Computed values

Calculations on aluminum in copper with r2SCAN yield a rate of change of γSF with solute content of -4.27 mJ/m² per at.%, a SFE of the solute-free matrix of 51.1 mJ/m² and a ΔV per solute atom of 2.64 Å^3.